{"formula": "gaseous RuF4", "case": "name: ruthenium tetrafluoride", "xc": "B2GP-PLYP-D3(BJ)//ωB97X-D3(BJ)", "remark": "not checked against measurements", "vertical ionization energy [eV]": 12.20, "EA_v [eV]": 4.03, "electron affinity E(optimized neutral) − E(optimized anion) [eV]": 4.43, "vertical detachment energy (VDE) of the anion [eV]": 4.57}
{"formula": "gaseous NiH2", "case": "name: nickel dihydride", "xc": "r2SCAN-D4//ωB97X-D3(BJ)", "remark": "not checked against measurements; a ground state's spin is unsure", "vertical ionization energy [eV]": 9.80, "adiabatic ionisation potential (AIP) for forming the rearranged cation [eV]": 7.93, "EA_v [eV]": 1.25, "electron affinity E(optimized neutral) − E(optimized anion) [eV]": 1.66}
{"formula": "gaseous GaMe(OEt)", "case": "name: ethoxo(methyl)gallium", "xc": "r2SCAN-D4//ωB97X-D3(BJ)", "remark": "not checked against measurements", "vertical ionization energy [eV]": 7.54, "adiabatic ionization energy [eV]": 6.50, "EA_v [eV]": 0.92, "electron affinity E(optimized neutral) − E(optimized anion) [eV]": 1.37, "vertical detachment energy (VDE) of the anion [eV]": 1.63}
{"formula": "gaseous Co(tBu-dad)", "case": "name: (1,4-di-tert-butyl-1,4-diazabutadiene)cobalt", "xc": "B2GP-PLYP-D3(BJ)//ωB97X-D3(BJ)", "remark": "not checked against measurements; a ground state's spin is unsure; an electronic state is unsure", "vertical ionization energy [eV]": 6.04}
{"formula": "gaseous MoHCl3", "case": "name: trichlorohydridomolybdenum", "xc": "r2SCAN-D4//ωB97X-D3(BJ)", "remark": "not checked against measurements", "vertical ionization energy [eV]": 8.86, "adiabatic ionization energy [eV]": 8.75, "EA_v [eV]": 1.58, "electron affinity E(optimized neutral) − E(optimized anion) [eV]": 2.28, "vertical detachment energy (VDE) of the anion [eV]": 2.87}
{"formula": "gaseous Ru(PF3)4", "case": "name: tetrakis(trifluorophosphine)ruthenium", "xc": "r2SCAN-D4//ωB97X-D3(BJ)", "remark": "not checked against measurements", "vertical ionization energy [eV]": 8.36, "adiabatic ionization energy [eV]": 7.50, "EA_v [eV]": 1.87, "electron affinity E(optimized neutral) − E(optimized anion) [eV]": 2.96, "vertical detachment energy (VDE) of the anion [eV]": 3.84}
{"formula": "gaseous In(OAc)3", "case": "name: tris(acetato)indium", "xc": "r2SCAN-D4//ωB97X-D3(BJ)", "remark": "not checked against measurements", "vertical ionization energy [eV]": 9.43, "adiabatic ionisation potential (AIP) for forming the rearranged cation [eV]": 9.38, "electron affinity E(optimized neutral) − E(optimized anion) [eV]": 0.95, "vertical detachment energy (VDE) of the anion [eV]": 2.85}
{"formula": "gaseous AuMe3", "case": "name: trimethylgold", "xc": "CCSD(T)//ωB97X-D3(BJ)", "remark": "not checked against measurements", "vertical ionization energy [eV]": 8.58, "adiabatic ionization energy [eV]": 8.14, "EA_v [eV]": 0.91, "electron affinity E(optimized neutral) − E(optimized anion) [eV]": 1.24, "vertical detachment energy (VDE) of the anion [eV]": 1.54}
{"formula": "gaseous Lu(OH)", "case": "name: hydroxolutetium", "xc": "ωB97M-V//ωB97X-D3(BJ)", "remark": "not checked against measurements", "vertical ionization energy [eV]": 6.80, "adiabatic ionization energy [eV]": 6.77}
{"formula": "gaseous SiHCl2Br", "case": "name: bromodichlorosilane", "xc": "B2GP-PLYP-D3(BJ)//ωB97X-D3(BJ)", "vertical ionization energy [eV]": 11.21, "adiabatic ionization energy [eV]": 10.74}
{"formula": "gaseous FeF(CO)3", "case": "name: tricarbonylfluoroiron", "xc": "r2SCAN-D4//ωB97X-D3(BJ)", "remark": "not checked against measurements; a ground state's spin is unsure", "vertical ionization energy [eV]": 8.57, "adiabatic ionization energy [eV]": 8.31, "EA_v [eV]": 2.14, "electron affinity E(optimized neutral) − E(optimized anion) [eV]": 2.94}
{"formula": "gaseous GeMe(OH)3", "case": "name: trihydroxy(methyl)germane", "xc": "r2SCAN-D4//ωB97X-D3(BJ)", "remark": "not checked against measurements", "vertical ionization energy [eV]": 10.22, "adiabatic ionization energy [eV]": 9.84}